Simulation summary

With DFT-LDA, we obtain for wurtzite GaN with Zn on 12.5% of the cation sites and Si on 12.5% of the cation sites (stress-free, one quasi-random Ga36Zn6Si6N48 cell) (remark: not checked against measurements) a clamped static relative permittivity perpendicular to the c axis of 10.15 and a static dielectric constant along c at fixed strain of 11.20.

With HSE06 hybrid DFT, we obtain for sodium- and gallium-codoped wurtzite ZnO, with 4.17% and 4.17% of cation sites occupied, respectively (cell and ions relaxed to zero stress, single Zn₄₄Na₂Ga₂O₄₈ SQS cell) (remark: not checked against measurements) a clamped static relative permittivity perpendicular to the c axis of 8.06 and a static dielectric constant along c at fixed strain of 9.02.

With DFT (PBEsol), we obtain for wurtzite Al₀.₇₅Sc₀.₂₅N carrying Hf on the cation sublattice at 4.17% site occupancy and C on the anion sublattice at 4.17% site occupancy (cell and ions relaxed to zero stress, single Al₃₄Sc₁₂Hf₂C₂N₄₆ SQS cell) a clamped static relative permittivity perpendicular to the c axis of 9.92 and a static dielectric constant along c at fixed strain of 14.68.

Calculations on wurtzite Al₀.₇₅Sc₀.₂₅N carrying Mg on the cation sublattice at 2.08% site occupancy and O on the anion sublattice at 2.08% site occupancy (cell and ions relaxed to zero stress, single Al₃₅Sc₁₂MgN₄₇O SQS cell) with r2SCAN meta-GGA yield a clamped static relative permittivity perpendicular to the c axis of 9.08 and a static dielectric constant along c at fixed strain of 12.01.

With r2SCAN meta-GGA, we obtain for La-substituted wurtzite Al₀.₇₅Sc₀.₂₅N (8.33% cation-site substitution) ((0001) film, -2% biaxial strain, one Al₃₂Sc₁₂La₄N₄₈ SQS) (remark: not checked against measurements) a clamped static relative permittivity perpendicular to the c axis of 10.70 and a static dielectric constant along c at fixed strain of 13.88.

With DFT (PBEsol), we obtain for wurtzite AlN with Y on 16.7% of the cation sites, with the dopants filling whole columns along c (stress-free, Al40Y8N48 cell) a clamped static relative permittivity perpendicular to the c axis of 9.81 and a static dielectric constant along c at fixed strain of 11.80.

Calculations on Be-substituted wurtzite Zn₀.₆₇Mg₀.₃₃O (8.33% cation-site substitution) (cell and ions relaxed to zero stress, single Zn₂₈Mg₁₆Be₄O₄₈ SQS cell) with DFT-LDA (remark: not checked against measurements) yield a clamped static relative permittivity perpendicular to the c axis of 7.64 and a static dielectric constant along c at fixed strain of 8.52.

With r2SCAN meta-GGA, we obtain for wurtzite Ga0.75Sc0.25N with B on 4.17% of the cation sites (stress-free, one quasi-random Ga34Sc12B2N48 cell) (remark: not checked against measurements) a clamped static relative permittivity perpendicular to the c axis of 10.70 and a static dielectric constant along c at fixed strain of 13.19.

Calculations on Zr-substituted wurtzite GaN (cation-site fraction 18.8%) with compensating cation vacancies (cation-site fraction 6.25%) (cell and ions relaxed to zero stress, single Ga₃₆Zr₉N₄₈ SQS cell) with DFT (PBEsol) (remark: not checked against measurements) yield a clamped static relative permittivity perpendicular to the c axis of 12.18 and a static dielectric constant along c at fixed strain of 19.50.

Calculations on wurtzite Al₀.₆₇Sc₀.₃₃N carrying Mg on the cation sublattice at 2.08% site occupancy and O on the anion sublattice at 2.08% site occupancy (cell and ions relaxed to zero stress, single Al₃₁Sc₁₆MgN₄₇O SQS cell) with r²SCAN+rVV10 yield a clamped static relative permittivity perpendicular to the c axis of 9.38 and a static dielectric constant along c at fixed strain of 13.07.

Calculations on calcium- and silicon-codoped wurtzite Al₀.₇₅Sc₀.₂₅N, with 2.08% and 2.08% of cation sites occupied, respectively (cell and ions relaxed to zero stress, single Al₃₄Sc₁₂SiCaN₄₈ SQS cell) with r2SCAN meta-GGA yield a clamped static relative permittivity perpendicular to the c axis of 9.22 and a static dielectric constant along c at fixed strain of 12.06.

Calculations on Ti-substituted wurtzite ZnO (cation-site fraction 4.17%) with compensating cation vacancies (cation-site fraction 4.17%) (cell and ions relaxed to zero stress, single Zn₄₄Ti₂O₄₈ SQS cell) with HSE06 hybrid DFT (remark: not checked against measurements) yield a clamped static relative permittivity perpendicular to the c axis of 8.29 and a static dielectric constant along c at fixed strain of 9.98.

With r²SCAN+rVV10, we obtain for wurtzite Al0.75Sc0.25N with In on 12.5% of the cation sites (stress-free, one quasi-random Al30Sc12In6N48 cell) a clamped static relative permittivity perpendicular to the c axis of 9.47 and a static dielectric constant along c at fixed strain of 12.19.

Calculations on magnesium- and titanium-codoped wurtzite Al₀.₆₇Sc₀.₃₃N, with 4.17% and 4.17% of cation sites occupied, respectively (cell and ions relaxed to zero stress, single Al₂₈Sc₁₆Ti₂Mg₂N₄₈ SQS cell) with HSE06 hybrid DFT yield a clamped static relative permittivity perpendicular to the c axis of 9.53 and a static dielectric constant along c at fixed strain of 13.61.

With DFT-LDA, we obtain for Gd-substituted wurtzite AlN (16.7% cation-site substitution) ((0001) film, 0% biaxial strain, one Al₄₀Gd₈N₄₈ SQS) (remark: not checked against measurements) a clamped static relative permittivity perpendicular to the c axis of 9.76 and a static dielectric constant along c at fixed strain of 11.88.

Calculations on Ca-substituted wurtzite ZnO (8.33% cation-site substitution) ((0001) film, -3% biaxial strain, one Zn₄₄Ca₄O₄₈ SQS) with r2SCAN meta-GGA (remark: not checked against measurements) yield a clamped static relative permittivity perpendicular to the c axis of 8.30 and a static dielectric constant along c at fixed strain of 9.01.